compound; space group; case; method; remark; surface energy per unit area [J/m^2]
delta′-dititanium nitride (101); -; 14.9 Å thick film; GGA-PBEsol; -; 2.68
CrB-type VB; Cmcm; (100) surface, 4.5 Å film; PET-OMAD-S (machine-learned potential); -; 4.28
Ti2Pt3Zn2; R-3m; (0001) surface, 6.6 Å film; r²SCAN; -; 1.03
rubidium hexafluororuthenate(V); R-3m, No. 166; (11-20) facet, 11.7 Å thick film; r²SCAN; -; 0.11
Y2FeIrGa4; Amm2; (110) surface, 8.9 Å film; r2SCAN+rVV10; "not the ground state; doubtful: it includes the strain energy of another functional's geometry"; 1.89
Ni2RhFe (100); I4/mmm, No. 139; 8.9 Å thick film; HSE12s; doubtful: it includes the strain energy of another functional's geometry; 1.42
AuBa2P (11-20); R-3m, No. 166; 13.9 Å thick film; GGA-PBEsol; -; 0.61
Ni6MgGe6 (10-11); P6/mmm, No. 191; 11.4 Å thick film; r2SCAN+rVV10; -; 1.33